Simulation summary

r²SCAN+U+rVV10 gives Fr2NiI5 (I4mm) a magnetic polarization J of 0.032 T. r²SCAN gives ScZr2Sn intermetallic (Cmcm) a volume-normalized absorption cross section of a small nanosphere in water (400–700 nm) of 16 μm²/μm³ and a volume-normalized absorption cross section of a small nanosphere in water (700–1350 nm) of 5.0 μm²/μm³.